| crystal | space group | system | theory | remark | result |
|---|---|---|---|---|---|
| wolframite-type NiMoO4 | - | - | HSE06 | - | net moment 0.3 μB/atom |
| NbCo3 | I4/mmm | - | LDA | - | density of states within about 0.2 eV of the Fermi level 1.179 states/eV per atom; mean Fermi velocity 2.325 10⁵ m/s; spin polarisation near the Fermi level -8.88 %; largest spin moment on one atom 0.714 μB |
| Ru7Co | P-6m2 | - | MACE-MPA-0 (machine-learned potential) | - | elastic constant C44 163.1 GPa; Poisson's ratio (Hill average) 0.251; longitudinal speed of sound in a polycrystal 7.018 km/s; transverse speed of sound in a polycrystal 4.047 km/s; elastic Debye temperature 561.0 K |
| YBa2Au3O6 | P4/mmm | on the lattice of YBa2Cu3O6 | HSE06 | - | calculated band gap 0.0 eV |
| β-KrF2 | - | at 3 GPa | HSE06+BSE | - | binding energy of the lowest direct exciton 4.141 eV; energy of the lowest bright exciton 4.533 eV |
| Pb2CoTeO6 | R-3 | - | HSE12s | doubtful: the run may have ended in a false, metastable or unconverged electronic or spin state | calculated band gap 3.7 eV |
| Co2NiAl | P4/mmm | - | HSE06 | doubtful: it relaxed to a cell whose proportions differ from the given one's by over 8% | density of states within about 0.2 eV of the Fermi level 0.266 states/eV per atom; spin polarisation near the Fermi level 9.64 %; largest spin moment on one atom 1.974 μB |
| Pt3SeS3Te2 | P3m1 | P3m1 order with 67% unlike pairs | r²SCAN+D3(BJ) | - | lattice constant a 3.764 Å; lattice constant c 14.92 Å; density 9.214 g/cm³; mean distance to the nearest neighbour 2.506 Å |